Relaxed structures from a DFT study of Zn on Ga's site at the Ga core of the 90° Shockley partial in GaSb (F-43m)

They can include metastable forms and reference structures, such as a clean host or a free molecule. Learned potentials proposed many of the starting structures, and made any amorphous part.

The defect in the dipole's cell (Ga287Sb288Zn, charge -1), relaxed in r2SCAN:
576
Lattice="21.2393 -21.3152 0.0118 23.7565 21.3152 -0.032 0 0 17.3492" pbc="T T T"
Sb 22.125 -18.21 0.013
Ga 24.603 -17.314 0.012
Sb 24.492 -14.657 0.007
Sb 16.977 -14.637 0.011
Ga 19.488 -13.749 0.013
Ga 26.959 -13.724 0.001
Sb 11.883 -11.091 0.024
Sb 19.446 -11.088 0.01
Sb 26.921 -11.081 -0.001
Ga 21.955 -10.207 0.006
Sb 29.425 -7.565 -0.006
Sb 21.983 -7.547 0.008
Ga 24.49 -6.657 0.002
Ga 31.916 -6.702 0.016
Ga 9.311 -6.611 0.027
Ga 16.982 -6.643 -0.001
Sb 31.964 -4.051 0.015
Sb 17.103 -3.982 0
Sb 24.608 -3.995 0.003
Sb 9.225 -3.949 0.031
Ga 4.146 -3.107 0.018
Ga 19.65 -3.111 -0.001
Ga 27.117 -3.097 -0.006
Sb 20.007 -0.463 0.001
Ga 1.234 0.446 0.034
Sb 22.851 3.102 -0.003
Sb 38.352 3.065 0.006
Sb 15.516 3.23 -0.001
Ga 25.374 4.011 -0.004
Ga 40.851 4.019 -0.01
Ga 17.991 4.052 0.001
Sb 33.098 6.608 0.024
Sb 18.065 6.686 0.004
Sb 25.498 6.668 -0.002
Ga 35.629 7.53 -0.005
Ga 20.547 7.564 -0.003
Ga 28.019 7.55 0.003
Sb 20.572 10.21 0.001
Sb 28.063 10.213 -0.001
Ga 15.606 11.045 0.024
Ga 23.058 11.108 -0.008
Ga 30.581 11.103 0.014
Sb 23.021 13.764 -0.01
Sb 30.56 13.771 -0.001
Ga 18.052 14.574 -0.015
Ga 25.514 14.656 -0.011
Sb 25.406 17.313 -0.02
Ga 20.402 18.182 -0.016
Sb 3.775 -0.451 0.099
Ga 8.614 0.413 0.081
Ga 33.073 3.915 0.07
Sb 15.581 13.682 0.066
Ga 34.464 -3.26 0.188
Ga 14.933 0.672 0.349
Sb 34.984 -0.681 0.694
Ga 12.656 0.656 1.384
Sb 37.622 -0.654 1.919
Sb 13.202 -3.841 2.047
Sb 11.878 3.158 2.017
Sb 30.626 -11.1 2.143
Ga 13.181 -6.513 2.082
Ga 15.818 -3.054 2.133
Sb 31.101 -0.495 2.122
Ga 26.273 0.46 2.093
Ga 42.516 0.471 2.14
Ga 7.039 4.046 2.121
Ga 14.288 4.146 2.133
Ga 9.419 7.587 2.095
Ga 24.121 18.192 2.148
Sb 18.392 -18.193 2.179
Ga 20.883 -17.295 2.182
Sb 20.756 -14.642 2.177
Sb 28.193 -14.628 2.151
Ga 15.66 -13.79 2.18
Ga 23.25 -13.758 2.173
Sb 15.651 -11.103 2.173
Sb 23.203 -11.102 2.17
Ga 33.125 -10.288 2.158
Ga 18.175 -10.203 2.18
Ga 25.692 -10.205 2.171
Ga 10.624 -10.145 2.195
Sb 33.112 -7.662 2.164
Sb 25.714 -7.553 2.169
Sb 10.64 -7.451 2.191
Sb 18.207 -7.531 2.189
Ga 20.735 -6.658 2.178
Ga 28.207 -6.673 2.161
Sb 5.449 -3.97 2.192
Sb 20.859 -3.994 2.185
Sb 28.301 -4.016 2.162
Ga 38.003 -3.269 2.168
Ga 30.794 -3.154 2.187
Ga 23.385 -3.095 2.168
Sb 16.406 -0.437 2.245
Sb 23.723 -0.445 2.151
Ga 5.095 0.449 2.25
Ga 18.891 0.44 2.2
Sb 4.602 3.094 2.169
Sb 19.145 3.098 2.171
Sb 26.633 3.107 2.152
Ga 36.936 3.865 2.167
Ga 21.638 3.998 2.168
Ga 29.203 3.97 2.16
Sb 29.295 6.644 2.162
Sb 36.886 6.573 2.157
Sb 21.76 6.654 2.166
Sb 14.351 6.757 2.166
Ga 31.84 7.511 2.206
Ga 16.845 7.56 2.173
Ga 24.257 7.561 2.166
Sb 16.853 10.193 2.187
Sb 24.301 10.22 2.165
Sb 31.87 10.205 2.18
Ga 19.328 11.087 2.17
Ga 26.806 11.115 2.165
Sb 19.289 13.734 2.169
Sb 26.785 13.777 2.161
Ga 21.762 14.635 2.16
Ga 29.294 14.681 2.17
Sb 21.651 17.288 2.15
Sb 23.776 20.851 2.159
Ga 35.586 -6.815 2.276
Ga 7.962 -3.045 2.257
Sb 34.288 3.013 2.292
Sb 35.559 -4.184 2.375
Sb 7.679 -0.372 2.415
Ga 33.548 0.447 2.61
Sb 12.7 -0.429 3.867
Zn 12.042 -2.988 4.24
Sb 41.229 -0.464 4.245
Ga 29.869 0.451 4.242
Ga 38.655 0.453 4.202
Ga 10.679 4.102 4.219
Sb 10.656 6.733 4.249
Sb 22.133 -18.206 4.349
Ga 24.611 -17.31 4.35
Sb 16.973 -14.651 4.342
Sb 24.485 -14.66 4.342
Ga 19.486 -13.76 4.343
Ga 26.964 -13.772 4.335
Sb 19.447 -11.1 4.341
Sb 26.908 -11.125 4.334
Ga 29.388 -10.254 4.318
Ga 21.956 -10.216 4.339
Ga 14.395 -10.141 4.329
Sb 21.987 -7.557 4.338
Sb 29.38 -7.621 4.329
Sb 14.399 -7.452 4.302
Ga 31.879 -6.849 4.332
Ga 24.488 -6.658 4.335
Sb 31.88 -4.232 4.33
Sb 24.606 -4.002 4.331
Ga 19.601 -3.088 4.347
Ga 27.109 -3.107 4.327
Sb 27.381 -0.452 4.303
Ga 1.255 0.456 4.328
Sb 15.442 3.104 4.275
Sb 22.864 3.102 4.333
Sb 38.321 3.098 4.32
Sb 8.213 3.218 4.322
Ga 17.922 3.986 4.334
Ga 25.388 4.005 4.324
Ga 40.846 4.006 4.307
Sb 18.036 6.639 4.34
Sb 25.511 6.669 4.328
Ga 20.522 7.532 4.333
Ga 35.63 7.518 4.336
Ga 13.127 7.598 4.334
Ga 28.034 7.561 4.327
Sb 13.117 10.222 4.339
Sb 20.559 10.184 4.333
Sb 28.084 10.232 4.328
Ga 23.043 11.092 4.334
Ga 30.606 11.145 4.338
Sb 23.009 13.748 4.33
Sb 30.617 13.828 4.33
Ga 18.052 14.596 4.347
Ga 25.5 14.641 4.327
Sb 25.384 17.296 4.319
Ga 20.409 18.2 4.314
Sb 11.883 -11.099 4.355
Ga 16.945 -6.598 4.353
Ga 9.373 -6.471 4.36
Sb 39.216 -4.071 4.362
Sb 17.026 -3.926 4.361
Sb 9.42 -3.782 4.366
Ga 4.115 -3.123 4.353
Sb 3.761 -0.461 4.352
Sb 19.983 -0.442 4.421
Ga 15.134 0.438 4.384
Ga 22.53 0.45 4.359
Sb 30.433 3.066 4.357
Sb 33.092 6.598 4.406
Ga 15.618 11.031 4.365
Sb 15.602 13.658 4.406
Ga 34.289 -3.287 4.541
Ga 33.055 3.902 4.467
Ga 8.811 0.647 4.685
Sb 33.801 -0.693 5.065
Ga 11.111 0.638 5.658
Sb 31.15 -0.667 6.261
Sb 13.198 -3.851 6.448
Sb 37.666 -0.502 6.434
Ga 42.496 0.455 6.42
Sb 11.822 3.134 6.369
Ga 9.43 7.572 6.438
Sb 18.364 -18.205 6.513
Ga 20.864 -17.31 6.516
Sb 20.743 -14.653 6.516
Sb 28.192 -14.619 6.519
Ga 23.241 -13.771 6.513
Ga 15.708 -13.738 6.51
Sb 15.674 -11.069 6.493
Sb 23.191 -11.114 6.511
Sb 30.631 -11.106 6.485
Ga 33.116 -10.253 6.52
Ga 10.625 -10.152 6.522
Ga 18.196 -10.192 6.508
Ga 25.681 -10.222 6.501
Sb 25.696 -7.572 6.505
Sb 33.107 -7.626 6.529
Sb 10.639 -7.46 6.516
Sb 18.226 -7.531 6.5
Ga 20.75 -6.657 6.505
Ga 28.188 -6.71 6.5
Ga 13.177 -6.521 6.505
Sb 28.251 -4.066 6.502
Sb 5.42 -4.006 6.518
Sb 20.872 -3.999 6.498
Ga 30.74 -3.269 6.478
Ga 37.961 -3.168 6.51
Ga 7.919 -3.075 6.483
Ga 23.399 -3.102 6.501
Sb 23.749 -0.453 6.515
Ga 26.255 0.478 6.494
Sb 4.602 3.108 6.508
Sb 19.121 3.086 6.506
Sb 26.614 3.121 6.503
Ga 14.303 4.002 6.458
Ga 21.629 3.984 6.498
Ga 29.165 4.008 6.496
Ga 37.042 3.994 6.527
Ga 7.05 4.06 6.517
Sb 21.753 6.645 6.501
Sb 14.33 6.653 6.482
Sb 29.279 6.671 6.505
Sb 36.953 6.661 6.502
Ga 16.814 7.523 6.509
Ga 24.255 7.544 6.497
Ga 31.817 7.551 6.542
Sb 16.841 10.165 6.532
Sb 24.297 10.204 6.499
Sb 31.862 10.23 6.515
Ga 19.323 11.057 6.502
Ga 26.802 11.095 6.497
Sb 19.297 13.703 6.5
Sb 26.772 13.756 6.494
Ga 21.761 14.642 6.497
Ga 29.278 14.651 6.491
Sb 21.655 17.301 6.489
Ga 24.128 18.204 6.488
Sb 23.804 20.867 6.463
Ga 35.594 -6.803 6.58
Sb 35.566 -4.172 6.648
Ga 15.774 -3.021 6.565
Sb 7.346 -0.449 6.604
Ga 4.872 0.445 6.555
Ga 18.662 0.443 6.581
Sb 34.521 3.065 6.636
Sb 16.064 -0.355 6.727
Ga 35.238 0.493 6.944
Sb 11.082 -0.423 8.181
Ga 11.737 -3.022 8.533
Ga 30.133 0.453 8.544
Sb 14.446 -7.52 8.639
Sb 27.548 -0.455 8.595
Sb 41.387 -0.467 8.626
Ga 38.904 0.437 8.554
Sb 30.471 3.094 8.636
Ga 10.69 4.083 8.553
Sb 10.648 6.711 8.606
Ga 13.131 7.553 8.646
Sb 22.125 -18.21 8.686
Ga 24.603 -17.314 8.684
Sb 24.492 -14.657 8.681
Sb 16.977 -14.637 8.684
Ga 19.488 -13.749 8.687
Ga 26.959 -13.724 8.675
Sb 11.883 -11.091 8.694
Sb 19.446 -11.087 8.683
Sb 26.921 -11.081 8.673
Ga 14.41 -10.192 8.671
Ga 21.955 -10.207 8.68
Ga 29.412 -10.21 8.653
Sb 29.425 -7.565 8.669
Sb 21.983 -7.547 8.68
Ga 24.49 -6.657 8.676
Ga 31.916 -6.702 8.69
Ga 9.31 -6.613 8.686
Ga 16.982 -6.644 8.676
Sb 31.964 -4.051 8.689
Sb 39.206 -4.101 8.654
Sb 9.221 -3.95 8.684
Sb 17.105 -3.983 8.666
Sb 24.608 -3.995 8.675
Ga 4.145 -3.107 8.696
Ga 19.652 -3.111 8.676
Ga 27.117 -3.097 8.668
Sb 20.006 -0.463 8.674
Ga 1.236 0.446 8.709
Ga 8.614 0.416 8.742
Ga 22.517 0.454 8.658
Sb 8.274 3.098 8.655
Sb 22.851 3.102 8.671
Sb 38.353 3.065 8.68
Sb 15.514 3.229 8.671
Ga 33.073 3.915 8.744
Ga 25.374 4.01 8.671
Ga 40.851 4.019 8.664
Ga 17.991 4.05 8.673
Sb 33.098 6.608 8.698
Sb 18.064 6.684 8.679
Sb 25.497 6.667 8.673
Ga 28.019 7.55 8.677
Ga 35.63 7.53 8.669
Ga 20.546 7.562 8.671
Sb 13.123 10.181 8.657
Sb 20.572 10.209 8.676
Sb 28.063 10.213 8.673
Ga 15.606 11.045 8.699
Ga 23.057 11.107 8.668
Ga 30.581 11.103 8.686
Sb 15.581 13.682 8.741
Sb 23.021 13.763 8.666
Sb 30.559 13.771 8.67
Ga 18.052 14.574 8.66
Ga 25.513 14.655 8.664
Sb 25.405 17.312 8.659
Ga 20.402 18.182 8.659
Sb 3.778 -0.45 8.77
Ga 34.464 -3.26 8.862
Ga 14.95 0.665 9.004
Sb 34.984 -0.681 9.368
Ga 12.658 0.65 10.002
Sb 37.622 -0.654 10.594
Sb 13.227 -3.861 10.68
Sb 11.878 3.145 10.693
Sb 28.192 -14.629 10.826
Ga 23.25 -13.759 10.847
Sb 15.655 -11.11 10.847
Sb 23.203 -11.103 10.844
Sb 30.625 -11.101 10.818
Ga 33.124 -10.289 10.833
Ga 25.692 -10.206 10.845
Sb 33.111 -7.662 10.839
Sb 25.715 -7.553 10.843
Ga 28.208 -6.673 10.835
Ga 13.181 -6.548 10.768
Sb 28.301 -4.016 10.836
Ga 38.002 -3.269 10.842
Ga 15.856 -3.053 10.816
Ga 23.391 -3.095 10.842
Sb 31.102 -0.496 10.796
Sb 23.726 -0.445 10.825
Ga 26.275 0.461 10.768
Ga 42.516 0.471 10.814
Sb 4.601 3.095 10.842
Sb 19.144 3.098 10.845
Sb 26.634 3.107 10.827
Ga 36.937 3.863 10.842
Ga 7.039 4.046 10.792
Ga 21.639 3.998 10.843
Ga 29.204 3.97 10.835
Ga 14.287 4.14 10.805
Sb 29.295 6.645 10.837
Sb 36.887 6.571 10.83
Sb 21.76 6.654 10.841
Sb 14.349 6.751 10.841
Ga 9.418 7.586 10.769
Ga 16.843 7.557 10.848
Ga 24.257 7.562 10.841
Sb 24.303 10.221 10.84
Ga 19.327 11.085 10.845
Ga 26.808 11.117 10.84
Sb 19.288 13.732 10.844
Sb 26.788 13.779 10.836
Ga 21.761 14.635 10.836
Ga 29.299 14.683 10.841
Sb 21.65 17.288 10.826
Ga 24.119 18.192 10.825
Sb 23.777 20.851 10.833
Sb 18.392 -18.194 10.852
Ga 20.884 -17.296 10.856
Sb 20.756 -14.643 10.85
Ga 15.662 -13.796 10.855
Ga 10.627 -10.156 10.868
Ga 18.179 -10.208 10.855
Sb 10.638 -7.461 10.853
Sb 18.213 -7.535 10.861
Ga 20.741 -6.659 10.853
Sb 5.461 -3.968 10.87
Sb 20.866 -3.996 10.858
Ga 30.795 -3.154 10.861
Ga 7.976 -3.027 10.899
Sb 16.408 -0.435 10.916
Ga 5.094 0.45 10.922
Ga 18.899 0.441 10.875
Ga 31.841 7.51 10.88
Sb 16.852 10.19 10.862
Sb 31.87 10.204 10.853
Ga 35.585 -6.816 10.95
Sb 35.559 -4.184 11.05
Sb 34.288 3.012 10.966
Sb 7.686 -0.363 11.084
Ga 33.548 0.447 11.284
Sb 12.667 -0.384 12.542
Ga 12.092 -2.983 12.903
Sb 41.228 -0.465 12.919
Ga 29.87 0.451 12.917
Ga 38.655 0.452 12.876
Ga 10.678 4.098 12.893
Sb 10.655 6.729 12.923
Sb 22.133 -18.206 13.024
Ga 24.611 -17.31 13.025
Sb 16.975 -14.655 13.017
Sb 24.485 -14.66 13.017
Ga 19.487 -13.763 13.018
Ga 26.963 -13.772 13.009
Sb 11.884 -11.104 13.03
Sb 19.45 -11.103 13.016
Sb 26.908 -11.125 13.009
Ga 29.387 -10.253 12.992
Ga 14.398 -10.158 13.004
Ga 21.959 -10.218 13.013
Sb 21.991 -7.559 13.013
Sb 29.379 -7.62 13.003
Sb 14.413 -7.466 12.978
Ga 31.879 -6.849 13.007
Ga 24.492 -6.659 13.01
Ga 16.959 -6.608 13.028
Ga 9.396 -6.497 13.034
Sb 31.879 -4.232 13.004
Sb 39.214 -4.072 13.036
Sb 24.61 -4.002 13.005
Sb 17.047 -3.935 13.039
Sb 9.419 -3.788 13.036
Ga 4.121 -3.12 13.027
Ga 19.619 -3.088 13.023
Ga 27.112 -3.107 13.002
Sb 3.763 -0.46 13.025
Sb 27.382 -0.452 12.977
Ga 1.255 0.456 13.002
Ga 22.534 0.452 13.033
Sb 15.434 3.094 12.95
Sb 22.865 3.103 13.008
Sb 30.434 3.066 13.032
Sb 38.321 3.096 12.995
Sb 8.21 3.219 12.997
Ga 17.918 3.979 13.008
Ga 25.39 4.007 12.998
Ga 40.848 4.002 12.982
Sb 18.032 6.634 13.015
Sb 25.514 6.671 13.002
Ga 20.52 7.529 13.008
Ga 35.631 7.512 13.011
Ga 13.127 7.596 13.008
Ga 28.037 7.564 13.001
Sb 13.116 10.22 13.014
Sb 20.558 10.182 13.008
Sb 28.089 10.237 13.002
Ga 15.616 11.03 13.04
Ga 23.043 11.092 13.009
Ga 30.613 11.148 13.013
Sb 23.01 13.748 13.005
Sb 30.624 13.836 13.004
Ga 18.051 14.596 13.022
Ga 25.502 14.641 13.001
Sb 25.388 17.297 12.994
Ga 20.407 18.199 12.989
Sb 19.986 -0.441 13.097
Ga 15.152 0.42 13.066
Ga 33.056 3.901 13.141
Sb 33.093 6.597 13.081
Sb 15.601 13.657 13.081
Ga 34.289 -3.288 13.215
Ga 8.799 0.651 13.365
Sb 33.802 -0.693 13.74
Ga 11.079 0.637 14.381
Sb 31.151 -0.667 14.936
Sb 11.819 3.135 15.044
Sb 37.666 -0.503 15.109
Ga 42.496 0.454 15.094
Ga 14.304 3.999 15.137
Ga 9.429 7.573 15.111
Sb 23.803 20.867 15.137
Sb 18.365 -18.206 15.188
Ga 20.864 -17.311 15.191
Sb 20.744 -14.654 15.192
Sb 28.191 -14.619 15.194
Ga 23.241 -13.771 15.189
Ga 15.71 -13.744 15.183
Sb 15.679 -11.076 15.168
Sb 23.192 -11.114 15.187
Sb 30.629 -11.105 15.158
Ga 33.115 -10.253 15.194
Ga 10.627 -10.161 15.2
Ga 18.199 -10.197 15.182
Ga 25.681 -10.222 15.176
Sb 25.697 -7.572 15.18
Sb 33.107 -7.626 15.204
Sb 10.637 -7.467 15.203
Sb 18.232 -7.535 15.178
Ga 20.755 -6.659 15.179
Ga 28.189 -6.71 15.175
Ga 13.177 -6.552 15.17
Sb 28.252 -4.066 15.178
Sb 5.434 -4.003 15.187
Sb 20.879 -4.001 15.176
Sb 13.217 -3.862 15.159
Ga 30.741 -3.269 15.153
Ga 37.96 -3.168 15.185
Ga 7.936 -3.057 15.191
Ga 23.404 -3.102 15.176
Ga 15.81 -3.01 15.233
Sb 23.751 -0.453 15.19
Ga 4.864 0.445 15.233
Ga 26.257 0.479 15.168
Sb 4.601 3.108 15.184
Sb 19.121 3.088 15.182
Sb 26.615 3.122 15.178
Ga 21.63 3.985 15.172
Ga 29.166 4.008 15.171
Ga 37.042 3.992 15.202
Ga 7.05 4.059 15.196
Sb 14.328 6.65 15.156
Sb 21.754 6.646 15.176
Sb 29.28 6.672 15.18
Sb 36.953 6.659 15.177
Ga 16.813 7.521 15.184
Ga 24.256 7.546 15.171
Ga 31.818 7.55 15.217
Sb 16.84 10.164 15.206
Sb 24.299 10.206 15.173
Sb 31.862 10.23 15.191
Ga 19.322 11.056 15.177
Ga 26.805 11.097 15.172
Sb 19.296 13.703 15.174
Sb 26.776 13.759 15.168
Ga 21.76 14.642 15.171
Ga 29.284 14.653 15.169
Sb 21.654 17.3 15.162
Ga 24.127 18.204 15.161
Ga 35.593 -6.803 15.254
Sb 35.565 -4.172 15.323
Sb 7.343 -0.44 15.289
Ga 18.667 0.445 15.257
Sb 34.521 3.065 15.311
Sb 16.065 -0.348 15.417
Ga 35.238 0.492 15.619
Sb 11.091 -0.419 16.892
Ga 38.904 0.438 17.229
Ga 30.133 0.453 17.219
Ga 10.689 4.088 17.231
Ga 14.41 -10.192 17.339
Ga 29.412 -10.211 17.327
Sb 14.447 -7.52 17.316
Sb 39.206 -4.101 17.329
Ga 11.743 -3.018 17.254
Sb 27.548 -0.455 17.27
Sb 41.387 -0.467 17.301
Ga 22.518 0.454 17.332
Sb 8.275 3.097 17.333
Sb 30.471 3.094 17.311
Sb 10.646 6.714 17.278
Ga 13.131 7.553 17.321
Sb 13.123 10.181 17.33
